First-principles data

strontium difluoride in #225, mode I cleavage on (211), cubic fluorite lattice, fracture between atomic layers initially separated by 1.18 Å, both terminating layers containing strontium and fluorine by r²SCAN (remark: not checked against measurements; the clean faces are a reconstruction, which may need heat to form) -> work of cleavage into two relaxed (1×1) surfaces 1.344 J m-2